DFT results

1. ordered AlP$_{0.5}$As$_{0.5}$ (P$\bar{4}$m2), (1 0 0) slab, d$_{slab}$ = 9.9 Å: DFT-LDA calculated smallest direct gap 1.134 eV
2. rock-salt TaC (Fm-3m): DFT (r2SCAN) energy of formation -0.74 eV per atom [measured: formation enthalpy = -0.759 eV/atom (298 K)]
3. Zr3O (P6322): SCAN (remark: doubtful: it includes the strain energy of another functional's geometry) energy of formation -1.56 eV per atom
4. TaNbAl6 (Cmmm), neutral Nb-on-Ta antisite, 32-atom cell, from the pure elements: DFT-LDA (remark: doubtful: it includes the strain energy of another functional's geometry) defect formation energy -0.45 eV
5. LaAlO$_3$ (Imma), Zn-for-Al substitution, 1 in every 8 substituted: DFT (PBEsol) substitution energy 6.41 eV
6. GaAl$_5$P$_6$ (Cm), neutral vacant Al site (site 3 of 5), periodic cell with 36 atoms: DFT-LDA (remark: doubtful: the moment doesn't fit the electron count, so bands are partly filled on this k-mesh) net spin moment of the cell 1.468 μB, largest spin moment on one atom 0.166 μB
7. YBi2SbS6 (Cm): PBE+D3(BJ) calculated smallest direct gap 1.137 eV
8. ScCu$_2$InO$_4$ (C2/m), (0 1 0) slab, d$_{slab}$ = 8.1 Å: DFT-LDA mean distance to the nearest neighbour 1.863 Å, distance between the film's outermost nuclei 6.323 Å, shortest distance between two atoms 1.787 Å